First-principles data

At the r²SCAN ΔSCF on r²SCAN+rVV10 geometries level, an O atom (in OH; bonded to H, and to 3 Mo of the surface) of reacted H2O (split into OH (on Mo) and H (on Mo)) on bare Mo(110) (coverage 0.89 per nm²) (remark: other products may be lower) shows a BE(O 1s) relative to the Fermi edge with single-line experimental calibration of 532.39 eV.
According to transition-state theory on HSE06-D3(BJ)//r²SCAN+rVV10, bis(ethylcyclopentadienyl)ruthenium adsorbed on a full inhibitor layer of (dimethylamino)trimethylsilane (bound by SiMe3(NMe2) + H* → SiC3H9* + C2H7N; 2.5 per nm²), less one molecule per cell, on amorphous HfO₂ with 6.7 OH per 100 Å² of surface (1.19 nm² cell) (remark: not checked against measurements; one patch of a glass that a learned potential made; with estimated vibrations) has an Arrhenius activation energy of molecular desorption at 250 °C of 1.14 eV, a lg(k_des/s⁻¹), molecular desorption, T = 150 °C of 4.7, a lg(k_des/s⁻¹), molecular desorption, T = 250 °C of 7.3 and a lg(k_des/s⁻¹), molecular desorption, T = 350 °C of 9.0.
According to B2GP-PLYP-D3(BJ)//ωB97X-D3(BJ), the gas-phase dissociative electron attachment e⁻ + CrCp2 → CrCp⁻ + Cp (remark: not checked against measurements) has a thermodynamic threshold (T = 0 K) of 3.09 eV.
At the DD-r²SCAN level, the (Si(N) + V(N)) complex in beta-silicon nitride (on the N site with 3 Si neighbours at a mean 1.73 Å and the N site with 3 Si neighbours at a mean 1.74 Å, net spin 0 μB at charge 0 and 1 μB at charge -1, in a metastable form at charge -1) (remark: one charge is never the lowest (negative U); such barriers missed their lab check, and real ones can be far lower) shows a non-radiative electron-capture barrier by Marcus theory, starting from charge state 0 of 1.12 eV.